[r2SCAN+D3(BJ)] MgZrZn2 [Fm-3m, cubic], (110) face, 6.9 Å film: workfunction = 4.5 eV
[BEEF-vdW] MoNi2Zn, (110) surface slab, about 7 Å thick, with Ti for the outermost Mo: workfunction = 4.4 eV
[DFT-r2SCAN] Sr2Pd2Ga [Fdd2, orthorhombic], (100) face, 5.1 Å film: workfunction = 2.8 eV
[BEEF-vdW] Y4CoAg [C2/c, monoclinic], (100) face, 8.1 Å film (remark: doubtful: the cells may differ in a second way, such as a distortion that only some of them made, so their differences needn't come from the stated change): workfunction = 3.3 eV